Computed values

HSE06 on r2SCAN geometries predicts that a Zn atom (bonded to 4 O at 1.95 to 2.04 Å) in amorphous InGaZnO4 (defect-free, quenched sample 6) (remark: such values missed their lab check; a learned potential made the glass; the sign means little, as η is near 1) has a nuclear quadrupole coupling constant C_Q of ⁶⁷Zn of -20.4 MHz.

r2SCAN on r2SCAN+rVV10 geometries predicts that one Kr atom in densified vitreous SiO2 (deepest energy well in a single cell, centered 2.97 Å from the closest atom of the undisturbed matrix, with a closest contact of 3.09 Å between Kr and O) (remark: not checked against measurements; the glass is a bond-switching model) has a solution energy E_sol (gas-phase reference, negative = bound) of 0.09 eV.

r2SCAN ΔSCF on r2SCAN+rVV10 geometries predicts that a surface Rh atom (bonded to 9 Rh, and to O of the adsorbate; 0.1 Å above the adsorbate-free surface's top heavy atom; one of 3 alike) beside intact adsorbed O2 on pristine Rh(111) (1.01 nm⁻² coverage) has a BE(Rh 3d5/2) relative to the Fermi edge with single-line experimental calibration of 307.04 eV, a Rh 3d5/2 binding energy shift relative to the substrate peak of -0.18 eV, an initial-state component of the Rh 3d5/2 binding energy shift with respect to the substrate line of -0.27 eV and a final-state component of the Rh 3d5/2 CLS (referenced to the substrate line) of 0.09 eV.

a collision-limit estimate on r2SCAN-D4//PBE0-D3(BJ) gives the gas-phase reaction ScCp2(NEt2) → ScCp2 + NEt2 (remark: not checked against measurements) an upper-limit estimate of log10(k∞ / s⁻¹) at T = 200 °C of -10.7, an upper-limit estimate of log10(k∞ / s⁻¹) at T = 300 °C of -5.2 and an upper-limit estimate of log10(k∞ / s⁻¹) at T = 400 °C of -1.4.

r2SCAN + a Boltzmann size-effect model predicts that CrB-type ZrAl (Cmcm) ((111) top surface, current in that plane and perpendicular to [10-1], single crystal with fully diffuse surfaces) (remark: not checked against measurements; its bulk resistivity comes from a calculation that missed its lab check) has a thin-film resistivity at 295 K and 5 nm thickness of 74.9 micro-ohm cm, a thin-film resistivity at 295 K and 10 nm thickness of 61.2 micro-ohm cm and a thin-film resistivity at 295 K and 20 nm thickness of 54.5 micro-ohm cm.

r2SCAN+rVV10 predicts that B(NMe2)3 adsorbed on hydroxylated α-Al2O3(0001), with 15.3 bridging OH per nm² (undissociated, 0.73 molecules/nm²) (remark: not checked against measurements) has an adsorption energy E_ads (negative = exothermic) of -0.76 eV.

ωB97M-V/C-PCM//B3LYP-D4 predicts that the aqueous reaction H2O2 + H14Si9 (SMILES [SiH2]1[SiH]2[SiH2][SiH]3[SiH2][SiH]1[SiH2][SiH]3[SiH2]2) → H2O + H14OSi9 (SMILES O1[SiH]2[SiH2][SiH]3[SiH2][SiH]1[SiH2][SiH]([SiH2]2)[SiH2]3) (purely implicit solvation in pure water, undissociated molecules at 1 M) (remark: checked against only a few measurements) has a Gibbs free energy of reaction at 25 °C of -471.9 kJ mol⁻¹.

ωB97M-V//ωB97X-D3(BJ) predicts that the reaction GaH3(g) + e⁻ → GaH2⁺(g) + H(g) + 2e⁻ (remark: not checked against measurements) has a thermodynamic threshold (T = 0 K) of 10.36 eV.